First-principles data

[r²SCAN+rVV10] Mo/o-HfO2/Mo stack in short circuit ((001)-oriented Pca2_1 film, (110)-oriented metal), 8 cation planes thick, bcc Mo strained to fit the film, abrupt single-domain model, polarization counted from cubic fluorite, with 1/2 O removed and 1/2 N added for each outermost cation at its top interface, polarized toward the top interface, at the interface that the polarization points away from (remark: not checked against measurements): distance from the film's outermost cations to the electrode's first plane = 2.78 Å, buckling of the electrode's first plane = 0.31 Å, Bader charge of the nearer half of the electrode = 2.99 e/nm², mean Bader charge of the film's outermost O = -1.24 e, greatest height of the film's O beyond its outermost cations = 1.45 Å
[HSE06 ΔSCF on r²SCAN+rVV10 geometries] Si(100)(2×1) with 0.5 ML NH2 and 0.5 ML H paired on each dimer, with NH2 confined to one side of the row, Ta atom (bonded to 5 Cl, and to N of the surface) of intact adsorbed TaCl5, at a coverage of 0.85/nm² (remark: not checked against measurements; less sure, as electrons probably drifted into a level that the hole pulls down; less sure for a transition metal in a compound): core-level Ta 4f7/2 binding-energy shift (relative to Ta bonded to 5 Cl in gaseous TaCl5) = -3.07 eV